Within PBEsol on HSE06 geometries, platinum in an interstitial position in zinc-blende gallium monoarsenide [F-43m, no. 216] (charge +1, spin 1/2, about C1 symmetry, nucleus: Ga with 4 As at 2.44 to 2.46 Å, 2.44 Å from the atom with the most spin) (remark: the isotropic part lacks core polarization) is found to have a Fermi contact term for ⁶⁹Ga of -26.0 MHz and a ⁶⁹Ga anisotropic hyperfine parameter b (A∥ = a + 2b) of -1.04 MHz.
A defect pair of a manganese-on-gallium substitution and a missing gallium atom in wurtzite gallium mononitride (charge 0, spin 5/2, about Cs symmetry, nucleus: Ga with 4 N at 1.93 to 1.95 Å, 4.51 Å from the atom with the most spin, mean of 2 alike) was studied in HSE06 (remark: may be spin-contaminated; the isotropic part lacks core polarization), where its Fermi contact term for ⁶⁹Ga equals -20.1 MHz and its ⁶⁹Ga anisotropic hyperfine parameter b (A∥ = a + 2b) equals -0.13 MHz.
P on Ga's site in zinc-blende GaP [F-43m] (charge -1, spin 1/2, about C3v symmetry, nucleus: Ga with 4 P at 2.35 to 2.37 Å, 3.99 Å from the atom with the most spin, mean of 6 alike) was studied in r²SCAN on HSE06 geometries (remark: the isotropic part lacks core polarization; in a test radical the isotropic part was over 25% off the all-electron value), where its Fermi contact term for ⁶⁹Ga equals -15.8 MHz and its ⁶⁹Ga anisotropic hyperfine parameter b (A∥ = a + 2b) equals 1.24 MHz.
Within DD-PBE0 on HSE06 geometries, a defect pair of an aluminum-on-gallium substitution and a lithium-on-gallium substitution in monoclinic gallium sesquioxide (charge -1, spin 1/2, on the Ga site with 4 O at a mean 1.84 Å and the Ga site with 6 O at a mean 2.00 Å, about C1 symmetry, nucleus: Ga with 6 O at 1.84 to 2.15 Å, 4.28 Å from the atom with the most spin) (remark: the isotropic part lacks core polarization) is found to have a Fermi contact term for ⁶⁹Ga of -2.92 MHz and a ⁶⁹Ga anisotropic hyperfine parameter b (A∥ = a + 2b) of 0.21 MHz.